{"compound": "h-BN", "system": "carbon replacing boron paired with carbon replacing boron, at the measured lattice, charge +1, spin 1/2, about C2v symmetry", "method": "PBEsol on HSE06 geometries", "net spin on all the B atoms [electrons]": 0.21, "net spin on all the C atoms [electrons]": 0.55, "net spin on all the N atoms [electrons]": 0.23}